Crystal & Symmetry & System & Functional & Remark & Result \\
\hline
Mo$_{4}$Rh$_{8}$CoNi$_{3}$ & Cm, No. 8 & - & MACE-MPA-0 (machine-learned potential) & - & formation energy -0.17 eV/atom \\
Nb$_{2}$CSe$_{2}$ & R$\bar{3}$m, No. 166 & 2D sheet, 3-layer & r2SCAN+D3(BJ) & doubtful: the differences between the cells may be largely numerical noise or rounding & work function 5.17 eV \\
Mo3Ge2Si4 & I4/mmm & (001) surface, 11.9 Å film & PBEsol & - & density of states within about 0.2 eV of the Fermi level 0.521 states/eV per atom \\
TiMo3S6Se2 & Pm & neutral Ti-on-Mo antisite (site 3 of 3), 24-atom cell & TM & - & density of states within about 0.4 eV of the Fermi level 0.558 states/eV per atom \\
TaWN$_{2}$ & Pc, No. 7 & - & HSE06 & - & density of states within about 0.4 eV of the Fermi level 0.294 states/eV per atom; energy of mixing from WN and TaN in the I41md structure 2.415 meV/atom \\
ZnAlSbTe & R3m, No. 160 & - & TM & - & hole mass (harmonic mean over directions) 0.213 m_e \\
In$_{5}$As$_{2}$Sb$_{3}$(010) surface & Cm, No. 8 & 9.0 Å thick film & HSE12 & - & ionization potential 5.18 eV \\
InCuGa2O4 & P-1 & - & r2SCAN+rVV10 & - & density of states within about 0.4 eV of the Fermi level 0.100 states/eV per atom \\
Mg4IrCu & P4/mmm & neutral Mg-on-Cu antisite, 24-atom cell, from the pure elements & r2SCAN+SOC & - & formation energy 0.63 eV \\
Cu$_{4}$CoSi$_{2}$S$_{7}$ & C2, No. 5 & - & r2SCAN & not the ground state & formation energy -0.59 eV/atom \\
UCoAl(10$\bar{1}$0) surface & P$\bar{6}$2m, No. 189 & 16.7 Å thick film & PBEsol & - & spin polarisation near the Fermi level 49.93 % \\
Re$_{2}$SSe$_{2}$Te & P$\bar{1}$, No. 2 & 2D sheet, 2-layer & rVV10 & - & cleavage energy 0.45 J/m2 \\